First-principles data

crystal; case; functional; remark; result
[WO2(C2H3O2)(OH)2(H2O)]⁻ + C2H4O2 = [WO2(C2H3O2)2(OH)(H2O)]⁻ + H2O (aqueous); ligand, in any protonation state: acetate; r2SCAN-D4/SMD//B3LYP-D4 with no outer waters; not checked against measurements, and ωB97M-V/SMD's mean absolute error on binding constants is 9.3 log units; decimal logarithm of the equilibrium constant K at 25 °C -1.8
reaction of [Ru(OH)4(H2O)2] with C4H6O6 in water to give [Ru(C4H3O6)(OH)(H2O)2] and 3 H2O; ligand, in any protonation state: L-tartrate; r2SCAN-D4/SMD//B3LYP-D4 with no outer waters; not checked against measurements, and ωB97M-V/SMD's mean absolute error on binding constants is 9.3 log units; decimal logarithm of the equilibrium constant K at 25 °C 13.8
aqueous ligand substitution [TeO(OH)2(H2O)2] + H2O2 → [Te(HO2)(OH)3(H2O)] + H2O; ligand, in any protonation state: peroxide; ωB97M-V/SMD//B3LYP-D4 with 12 explicit outer waters; not checked against measurements, and ωB97M-V/SMD's mean absolute error on binding constants is 2.5 log units; "decimal logarithm of the equilibrium constant K at 25 °C 0.1; ΔrG⦵(25 °C) -0.4 kJ/mol"
[WO3(OH)]⁻ + C4H6O5 = [WO2(C4H4O5)(OH)]⁻ + H2O (aqueous); ligand, in any protonation state: L-malate; r2SCAN-D4/SMD//B3LYP-D4 with no outer waters; not checked against measurements, and ωB97M-V/SMD's mean absolute error on binding constants is 9.3 log units; decimal logarithm of the equilibrium constant K at 25 °C 8.1
solution equilibrium [Hf(C6H4O2)(OH)4]^2- + C6H6O2 <=> [Hf(C6H4O2)2(OH)2]^2- + 2 H2O with water as the solvent; ligand, in any protonation state: catecholate; r2SCAN-D4/SMD//B3LYP-D4 with no outer waters; not checked against measurements, and ωB97M-V/SMD's mean absolute error on binding constants is 9.3 log units; decimal logarithm of the equilibrium constant K at 25 °C 10.1
reaction of [Mo(OH)4(H2O)2] with H4SiO4 in water to give [Mo(H3SiO4)(OH)3(H2O)] and 2 H2O; ligand, in any protonation state: silicate; LC-ωPBE-D3(BJ)/SMD//B3LYP-D4 with no outer waters; not checked against measurements, and ωB97M-V/SMD's mean absolute error on binding constants is 9.3 log units; decimal logarithm of the equilibrium constant K at 25 °C 4.8
association of [WO3(OH)]⁻ with C2H6O2 in aqueous solution, yielding [WO2(C2H4O2)(OH)(H2O)]⁻; ligand, in any protonation state: ethylene glycol; PBE0-D3(BJ)/SMD//B3LYP-D4 with 12 explicit outer waters; not checked against measurements, and ωB97M-V/SMD's mean absolute error on binding constants is 2.5 log units; decimal logarithm of the equilibrium constant K at 25 °C 1.1
the aqueous equilibrium [Sb(OH)6]⁻ + C6H6O2 ⇌ [Sb(C6H4O2)(OH)4]⁻ + 2 H2O; ligand, in any protonation state: catecholate; r2SCAN-D4/SMD//B3LYP-D4 with no outer waters; not checked against measurements, and ωB97M-V/SMD's mean absolute error on binding constants is 9.3 log units; decimal logarithm of the equilibrium constant K at 25 °C 7.1
[Ge(OH)5]⁻ + C9H7NO = [Ge(C9H6NO)(OH)4]⁻ + H2O (aqueous); ligand, in any protonation state: 8-hydroxyquinolinate; r2SCAN-D4/SMD//B3LYP-D4 with no outer waters; not checked against measurements, and ωB97M-V/SMD's mean absolute error on binding constants is 9.3 log units; decimal logarithm of the equilibrium constant K at 25 °C 3.6
reaction of [Hf(OH)4(H2O)2] with C3H7NO3 in water to give [Hf(C3H6NO3)(OH)3(H2O)] and 2 H2O; ligand, in any protonation state: L-serinate; PBE0-D3(BJ)/SMD//B3LYP-D4 with no outer waters; not checked against measurements, and ωB97M-V/SMD's mean absolute error on binding constants is 9.3 log units; decimal logarithm of the equilibrium constant K at 25 °C 4.2
the aqueous equilibrium [Zr(OH)4(H2O)2] + C6H5NO2 ⇌ [Zr(C6H4NO2)(OH)3(H2O)] + 2 H2O; ligand, in any protonation state: picolinate; r2SCAN-D4/SMD//B3LYP-D4 with no outer waters; not checked against measurements, and ωB97M-V/SMD's mean absolute error on binding constants is 9.3 log units; decimal logarithm of the equilibrium constant K at 25 °C 8.4
the aqueous equilibrium [TiO(C2H4NO2)(OH)3(H2O)]²⁻ + C2H5NO2 ⇌ [TiO(C2H4NO2)2(OH)2]²⁻ + 2 H2O; ligand, in any protonation state: glycinate; ωB97M-V/SMD//B3LYP-D4 with 12 explicit outer waters plus a DLPNO-CCSD(T) correction found without them; not checked against measurements, and ωB97M-V/SMD's mean absolute error on binding constants is 2.5 log units; decimal logarithm of the equilibrium constant K at 25 °C 6.4
aqueous equilibrium [VO(C2HO4)(OH)(H2O)2]⁺ + C2H2O4 ⇌ [VO(C2HO4)(C2H2O4)(OH)(H2O)2]⁺; ligand, in any protonation state: oxalate; r2SCAN-D4/SMD//B3LYP-D4 with 12 explicit outer waters; "not checked against measurements, and ωB97M-V/SMD's mean absolute error on binding constants is 2.5 log units; a species often fell apart among outer waters"; decimal logarithm of the equilibrium constant K at 25 °C -3.3
[MoO2(C6H4O2)(OH)(H2O)]⁻ + C6H6O2 = [MoO2(C6H4O2)(C6H5O2)(H2O)]⁻ + H2O (aqueous); ligand, in any protonation state: catecholate; LC-ωPBE-D3(BJ)/SMD//B3LYP-D4 with no outer waters; not checked against measurements, and ωB97M-V/SMD's mean absolute error on binding constants is 9.3 log units; decimal logarithm of the equilibrium constant K at 25 °C 0.4
solution equilibrium [Hf(OH)6]^2- + C7H6O3 <=> [Hf(C7H4O3)(OH)4]^2- + 2 H2O with water as the solvent; ligand, in any protonation state: salicylate; DLPNO-CCSD(T)/CBS//B3LYP-D4 plus ωB97M-V/SMD solvation with no outer waters; not checked against measurements, and ωB97M-V/SMD's mean absolute error on binding constants is 9.3 log units; decimal logarithm of the equilibrium constant K at 25 °C 16.4
aqueous equilibrium [MoO3(HPO4)]²⁻ + H3PO4 + H2O ⇌ [MoO2(HPO4)(H2PO4)(OH)(H2O)]²⁻; ligand, in any protonation state: phosphate; DLPNO-CCSD(T)/CBS//B3LYP-D4 plus ωB97M-V/SMD solvation with no outer waters; not checked against measurements, and ωB97M-V/SMD's mean absolute error on binding constants is 9.3 log units; decimal logarithm of the equilibrium constant K at 25 °C 3.6
[Ta(C2O4)2(OH)2(H2O)]⁻ + C2H2O4 = [Ta(C2O4)3(H2O)2]⁻ + H2O (aqueous); ligand, in any protonation state: oxalate; PBE0-D3(BJ)/SMD//B3LYP-D4 with no outer waters; not checked against measurements, and ωB97M-V/SMD's mean absolute error on binding constants is 9.3 log units; decimal logarithm of the equilibrium constant K at 25 °C -0.3
aqueous ligand substitution [Sn(H3SiO4)(OH)3(H2O)2] + H4SiO4 → [Sn(H3SiO4)2(OH)2(H2O)2] + H2O; ligand, in any protonation state: silicate; PBE0-D3(BJ)/SMD//B3LYP-D4 with no outer waters; not checked against measurements, and ωB97M-V/SMD's mean absolute error on binding constants is 9.3 log units; decimal logarithm of the equilibrium constant K at 25 °C 3.4
aqueous ligand substitution [Hf(C6H4O2)(OH)2(H2O)2] + C6H6O2 → [Hf(C6H4O2)2(H2O)3] + H2O; ligand, in any protonation state: catecholate; ωB97M-V/SMD//B3LYP-D4 with no outer waters; not checked against measurements, and ωB97M-V/SMD's mean absolute error on binding constants is 9.3 log units; "decimal logarithm of the equilibrium constant K at 25 °C 2.7; ΔrG⦵(25 °C) -15.3 kJ/mol"
formation of [TiO(C6H5O)(OH)3]²⁻ from [TiO(OH)4]²⁻ and C6H6O in aqueous solution with release of H2O; ligand, in any protonation state: phenolate; ωB97M-V/SMD//B3LYP-D4 with no outer waters; not checked against measurements, and ωB97M-V/SMD's mean absolute error on binding constants is 9.3 log units; "decimal logarithm of the equilibrium constant K at 25 °C 2.6; ΔrG⦵(25 °C) -14.9 kJ/mol"